First-principles data

| Crystal | Space group | Case | Theory | Mean electron effective mass [m_e] |
|---|---|---|---|---|
| ordered In0.5Ga0.5S | - | nanosheet, keeping the InGaSe2 lattice | PBE | 0.20 |
| GeSi6 | No. 160 | +1% equibiaxial strain in (0001) | TPSS | 0.27 |